DFT results

r2SCAN run on Ta8BiS15 (space group R3m) finished: N(E) within ~0.4 eV of EF = 0.464 states/eV per atom
r2SCAN run on In2GaAl3P6 (space group P3m1), Pb substituting for In (site 1 of 2), site fraction 1/6 (remark: doubtful) finished: total spin magnetic moment of the cell = 0.125 μ_B, maximum site-projected spin moment = 0.017 μ_B
Stillinger-Weber (force field) run on ZnCdHg2Te4 (space group P-42m) finished: average volume per atom = 32 A^3/atom
MACE-MPA-0 (machine-learned potential) run on Mn4Ru8SbAs3 (space group Pm-3m) finished: average volume per atom = 14 A^3/atom
HSE06 run on Cs2TlAs (space group P21/m) finished: minimum interatomic distance = 2.946 Å
PBEsol run on Sr2AgGa (space group Amm2), (010)-oriented surface, film thickness 4.5 Å finished: work function = 2.3 eV
r²SCAN-L run on Ca4Ir2Rh2AlGa (space group C2) finished: theoretical band gap Eg = 0.0 eV
PBEsol+DMFT run on Zr2Fe3Ge (space group P63/mmc), neutral Zr vacancy, calculated in a cell of 36 atoms finished: largest long-lived d-shell local moment in the paramagnetic state = 1.257 μ_B, largest instantaneous d-shell magnetic moment = 2.126 μ_B
PBEsol run on Y6PdIn2 (space group P-62m), Zr substituting for Y (14-fold site), 1 in 18 finished: substitutional energy = 0.4 eV
r²SCAN+SOC run on TaNbN (space group P-3m1), Zr substituting for Nb, site fraction 1/8 finished: N(E) within ~0.4 eV of EF = 0.424 states/eV per atom
HSE06 run on LaAu3Ge (space group Cm) finished: N(E) within ~0.2 eV of EF = 0.363 states/eV per atom
r2SCAN run on HfVGe (space group P4/nmm) finished: average volume per atom = 16 A^3/atom
r²SCAN+rVV10 run on ScTi2Ir9 (space group P4/mmm) finished: N(E) within ~0.4 eV of EF = 0.799 states/eV per atom
PBEsol run on Au3Bi5Sb (space group P31m), (10-10)-oriented surface, film thickness 11.7 Å finished: work function = 4.1 eV
HSE06 run on Sr2CuO3 (space group Immm), Br substituting for O (next to 1 Cu), site fraction 1/15 (remark: doubtful: the run may have ended in a false, metastable or unconverged electronic or spin state) finished: N(E) within ~0.4 eV of EF = 0.103 states/eV per atom
HSE06 run on Y6GaTe5 (space group C2/m) finished: N(E) within ~0.4 eV of EF = 0.373 states/eV per atom
r²SCAN+SOC run on NbW (space group Amm2), (110)-oriented surface, film thickness 8.3 Å finished: N(E) within ~0.2 eV of EF = 0.851 states/eV per atom
HSE06 run on SrVZnF6 (space group P312), neutral V interstitial, 27-atom cell, from the pure elements (remark: doubtful: it includes the strain energy of another functional's geometry) finished: energy of formation = 1.9 eV
HSE06 run on PdPtGe (space group P4/nmm), (100)-oriented surface, film thickness 7.7 Å finished: N(E) within ~0.2 eV of EF = 0.307 states/eV per atom
PET-OMat-S (machine-learned potential) run on Sr4AuGa (space group P4/mmm), (110)-oriented surface, film thickness 5.4 Å finished: surface energy σ = 0.3 J/m^2
WC run on Li2VF6 (space group P42/mnm), Zn substituting for Li, 1 in 8 (remark: doubtful: it includes the strain energy of another functional's geometry) finished: substitutional energy = 2.0 eV
HSE06 run on ordered AlAs0.5Sb0.5 (space group Cm), P substituting for Sb (site 2 of 3), site fraction 1/8 finished: N(E) within ~0.4 eV of EF = 0.232 states/eV per atom
BEEF-vdW run on HfRh6Sn (space group P4/mmm), Pb substituting for Sn, site fraction 1/4 (remark: doubtful: it includes the strain energy of another functional's geometry) finished: substitutional energy = 1.2 eV
SG4 run on Sn5BiSb4 (space group Fmmm), In substituting for Sn (next to 1 Bi and 5 Sb), site fraction 1/15 (remark: doubtful: it includes the strain energy of another functional's geometry) finished: substitutional energy = 0.1 eV
optPBE-vdW run on Y3Ir2Ga9 (space group C2/m), In substituting for Ga (8-fold site), site fraction 1/18 finished: N(E) within ~0.4 eV of EF = 0.301 states/eV per atom
PBEsol run on Tl2MnGeCl6 (space group R-3) (remark: not the ground state; without LO-TO splitting) finished: highest-frequency Γ mode without LO–TO splitting = 268 1/cm
HSE06 run on MnAu14Ge (space group Amm2), neutral Au interstitial, 32-atom cell, from the pure elements (remark: doubtful: it includes the strain energy of another functional's geometry) finished: energy of formation = 1.7 eV
PBEsol run on Nb5IrRh4 (space group P4/mmm) finished: C33 = 413.1 GPa, C44 = 122.2 GPa, ν_VRH = 0.334, isotropic aggregate VP = 5.701 km s⁻¹, shear sound speed (polycrystalline) = 2.844 km s⁻¹, Debye temperature ΘD from the average sound velocity = 382.0 K
PET-OMAD-S (machine-learned potential) run on Ru3RhAl4 (space group I4/mmm) (remark: without LO-TO splitting) finished: highest-frequency Γ mode without LO–TO splitting = 362 1/cm
HSE12s run on Ti3Mo2 (space group R-3m), (0001)-oriented surface, film thickness 13.7 Å finished: work function = 3.6 eV
PET-MAD-S 1.6 (machine-learned potential) run on ordered Hf0.25Zr0.75Se3 (space group Cm) (remark: doubtful: it includes the strain energy of another functional's geometry) finished: ΔHf = -1.2 eV atom⁻¹
vdW-DF3-opt2 run on Ti2Mo5 (space group R-3m), Pb substituting for Mo (site 2 of 3), site fraction 1/20 finished: N(E) within ~0.4 eV of EF = 0.823 states/eV per atom